Calculated properties

formula	space group	case	theory	remark	result
LaAlGeO₅	C2/c, No. 15	H on the O site (3-fold site), 1 out of 20	r²SCAN+D3(BJ)	-	calculated maximum bandgap in the neighbourhood of the Fermi energy 4.423 eV; calculated electronic gap between occupied and empty levels 0.000 eV
TaWS₂Se₂	Cm, No. 8	nanosheet, number of layers: 1	r²SCAN+D3(BJ)	doubtful	WF 5.9 eV
calcium copper arsenide CaCu₂As₂	P3̄m1, No. 164	(112̄0) surface, film thickness 8.0 Å	DFT (PBEsol)	-	average DOS within approximately ±0.2 eV of the Fermi level 0.709 states/eV per atom
titanium tin oxide Ti₂SnO₆	P3̄1m, No. 162	-	PBE0	-	calculated maximum bandgap in the neighbourhood of the Fermi energy 4.225 eV; calculated electronic gap between occupied and empty levels 4.225 eV
ordered InP₀.₄As₀.₄Sb₀.₂	Cm, No. 8	-	PBE0	-	calculated maximum bandgap in the neighbourhood of the Fermi energy 1.009 eV; calculated electronic gap between occupied and empty levels 1.009 eV
niobium chromium silicide Nb₄CrSi₃	I4/mcm, No. 140	(101) surface, film thickness 4.4 Å	HSE06 hybrid DFT	-	calculated VBM–CBM gap 0.0 eV
VPt2Pd6	Fmmm	neutral Pt vacancy, 27-atom cell, from the pure elements	r2SCAN meta-GGA	-	ΔE_f 1.3 eV
iron cobalt silicide Fe₃CoSi₄	R3, No. 146	neutral C interstitial, 32 atoms per supercell, pure elements as reference	DFT-LDA	doubtful: it includes the strain energy of another functional's geometry	ΔE_f 3.1 eV
Fe₅B₂Si	I4/mcm, No. 140	Ag on the Si site, 1 out of 4	r²SCAN+rVV10	-	average DOS within approximately ±0.4 eV of the Fermi level 0.496 states/eV per atom; spin polarisation near the Fermi level -35.20 %; net spin magnetization integrated over the cell 46.28 Bohr magnetons; maximum local spin moment 2.642 Bohr magnetons
KAuCdS2	P2/c	(010) surface, 10.7 Å film	HSE06 hybrid DFT	-	CBM depth below vacuum 2.4 eV
intermetallic Fe₆CoPt₂Ni	P4mm, No. 99	Cu on the Fe site (next to 4 Fe and 8 Pt), 8.33% Cu substitution	DFT (PBEsol)	-	unit cell dimension a 2.726 Å; unit-cell edge length c 16.16 Å; mean dopant-site bond length (CN = 12) 2.672 Å; volume change per atom -0.137 %
Zr3TiN4	P-1	neutral Ti vacancy, 32-atom cell, from the pure elements	HSE06 hybrid DFT	doubtful: it includes the strain energy of another functional's geometry	ΔE_f 2.4 eV
indium gallium aluminum nitride In₃Ga₂AlN₆	P2, No. 3	C on the N site (next to 2 Ga and 2 In), 1 out of 12	HSE06 hybrid DFT	-	calculated electronic gap between occupied and empty levels 0.000 eV
Na6OTe2	P-3m1	(10-10) surface, 5.9 Å film	HSE12s	-	calculated VBM–CBM gap 1.5 eV
potassium thallium bromide K₂TlBr₃	Immm, No. 71	-	HSE12	-	calculated VBM–CBM gap 4.8 eV
intermetallic PdNiAu₂Sn₆	P2₁/c, No. 14	-	DFT (PBEsol)	-	bulk modulus B_0 78 GPa